Calculated properties

Crystal; Symmetry; System; Functional; Remark; Result
Si-site C at the commensurate tetragonal WSi2(110)/TiN(111) heterointerface, N-terminated on the TiN side; -; one solute atom per 0.71 nm², matched at 4:9 surface cells, rotated by 0.2°, TiN strained by 1.2% and 0.4%; RPBE; "the same calculation in r2SCAN missed its lab check; an idealized interface, with no sites tried inside the TiN; the fracture surfaces are metastable"; change in ideal work of separation per segregant atom, Rice-Wang thermodynamic model, segregant on the TiN fracture surface (negative if embrittling) 0.87 eV
La_Ti in the TiN(001)/m-HfO2(010)/TiN(001) stack with 7.5 excess O per nm²; -; in the electrode's outer plane at interface 1, at a site bonded to 5 N + 1 O, 9.4×10¹³ per cm²; r2SCAN; "one site in one model; not checked against measurements"; defect formation energy at the Fermi energy of the electrode relative to double-hcp lanthanum and hcp titanium 0.31 eV
(111)-oriented bixbyite In2O3 with a bare surface; -; "O atom (bonded to H and C, and to In of the surface; donating an H bond to O) of intact adsorbed hexafluoroacetylacetone (enol), coverage 0.56 per nm²"; r2SCAN ΔSCF on r2SCAN+rVV10 geometries; not checked against measurements; "oxygen 1s core-level binding-energy shift relative to O bonded to H and C in gaseous Hhfac -2.42 eV; initial-state part of the O 1s shift (relative to O bonded to H and C in gaseous Hhfac) -0.91 eV; final-state (screening) part of the O 1s shift (relative to O bonded to H and C in gaseous Hhfac) -1.51 eV"
aluminum monophosphide; F-43m; in tension along [100], other stresses relaxed; RPBE; -; σ_true at 30% tensile strain 28.1 GPa
Sr/Zr co-doped rocksalt AlN with 4.17% Sr and 4.17% Zr on the cation sites; -; stress-free, one quasi-random Al44Sr2Zr2N48 cell; r2SCAN+rVV10; -; "average QTAIM atomic charge of Al 2.53 e; average QTAIM atomic charge of Zr 2.38 e; average QTAIM atomic charge of Sr 1.35 e; average QTAIM atomic charge of N -2.48 e"
intergranular silver diffusion along the Σ3(111)[1-10] symmetrical tilt boundary in fcc copper; -; -; r2SCAN; this method missed its lab check; "energy of Ag in the substitutional position above its ground-state configuration there 0.00 eV; excess energy of the Ag_Cu–V_Cu defect complex over the most favorable Ag state there 1.00 eV"
alpha-aluminium oxide; -; (Ca_Al–C_O) defect complex, charge -1, spin 1, about C1 symmetry, nucleus: O with 3 Al at 1.81 to 1.98 Å and 1 Ca at 2.27 Å, 2.71 Å from the atom with the most spin; r2SCAN on HSE06 geometries; in a test radical the isotropic part was over 25% off the all-electron value; "¹⁷O A_iso -13.8 MHz; A_dip(¹⁷O) (A∥ = A_iso + 2A_dip) -4.55 MHz"
monoclinic zirconium oxide; P21/c; vanadium-for-zirconium substitution, charge +2, spin 1/2, about C1 symmetry, nucleus: Zr with 7 O at 2.03 to 2.23 Å, 2.22 Å from the atom with the most spin; HSE06; "not checked against measurements; a lower, rearranged state exists"; "quadrupolar coupling constant of ⁹¹Zr -35.2 MHz; asymmetry parameter η 0.11"
alpha-molybdenum(IV) telluride; -; vanadium-for-molybdenum substitution, with the pure elements as reservoirs; HSE06; "a hybrid suits this metal reservoir poorly; not checked against measurements"; "defect formation energy at mid-gap -0.37 eV; lowest-formation-energy charge state at midgap -1 e; formation energy E_f of the defect with charge 0 for a Fermi level at the top of the valence band -0.07 eV; formation energy E_f of the defect with charge -1 for a Fermi level at the top of the valence band 0.23 eV"
aluminium nitride; -; point defect Cr_Al, charge -1, spin 2, about C3v symmetry, nucleus: Al with 4 N at 1.86 to 1.91 Å, 3.08 Å from the atom with the most spin, mean of 3 alike; r2SCAN on HSE06 geometries; -; "²⁷Al C_Q -3.70 MHz; spin-up minus spin-down electron count in the atom's Voronoi cell 0.011 electrons"
InGaZnO4 (R3m) with Tl on 25% of the Zn sites (3.1×10²¹ cm⁻³); -; crystal with Ga and Zn in separate layers, periodic array of neutral dopants, at the undoped r2SCAN lattice, no spin-orbit coupling; LAK on r2SCAN geometries; "not checked against measurements; its carriers are neither clearly free nor bound"; "doping-induced valence band edge shift (aligned at the host cores) -0.270 eV; band-unfolding weight of the VBM state 87 %; atom-projected weight of Tl at the valence band edge E_V 2.1 %"
gas-phase dissociative ionization e⁻ + SiF3(NEt2) → SiF2(NEt2) + F⁺ + 2 e⁻; -; -; CCSD(T)//ωB97X-D3(BJ); not checked against measurements; thermochemical onset at 0 K 24.38 eV